Calculated properties

When CaNi$_{2}$O$_{4}$ [Pnma, #62] is calculated with r2SCAN+U, the magnetization M is 0.29 μB/atom.

We ran r²SCAN on ordered Hf$_{0.5}$Ti$_{0.5}$Al [P4/mmm, #123] and found that its magnetization M is 0.00 μB/atom.

We ran r²SCAN on CuScTeO$_{6}$ [P4$_{2}$nm, #102] and found that its magnetization M is 0.00 μB/atom.

We ran r²SCAN on Ag$_{2}$MnGeS$_{4}$ [I$\bar{4}$, #82] and found that its magnetization M is 0.00 μB/atom.

We ran r2SCAN+U+rVV10 on Rb$_{2}$VI$_{2}$Cl$_{4}$ [I4/mmm, #139] and found that its magnetization M is 0.11 μB/atom.

When La$_{7}$AsCl$_{12}$ [R$\bar{3}$, #148] is calculated with r2SCAN+rVV10, the magnetization M is 0.01 μB/atom.

We ran r²SCAN on FeCo$_{3}$Al$_{2}$ [P4/mmm, #123] and found that its magnetization M is 0.87 μB/atom.

When Nb4Cr3Ru [Pmmm] is calculated with r²SCAN, the magnetization M is 0.19 μB/atom.

We ran r2SCAN+rVV10 on CsPuCl$_{6}$ [P$\bar{3}$1c, #163] and found that its magnetization M is 0.00 μB/atom.

We ran r2SCAN+U on FeTi2O5 [Cmcm] and found that its magnetization M is 0.00 μB/atom.

We ran r²SCAN on Co$_{2}$Rh$_{3}$Pd [Cmcm, #63] and found that its magnetization M is 1.18 μB/atom.

We ran r²SCAN on Y$_{3}$Co$_{7}$B$_{2}$ [R$\bar{3}$m, #166] and found that its magnetization M is 0.00 μB/atom.

When ScZrFe [C2/m, #12] is calculated with r²SCAN, the magnetization M is 0.00 μB/atom.

We ran r²SCAN on Ba8Pt4Sc3O18 [Pm-3m] and found that its magnetization M is 0.03 μB/atom.

When BiMoF6 [R-3] is calculated with r2SCAN+U, the magnetization M is 0.38 μB/atom.

We ran r²SCAN on MnP-type CoP and found that its magnetization M is 0.14 μB/atom.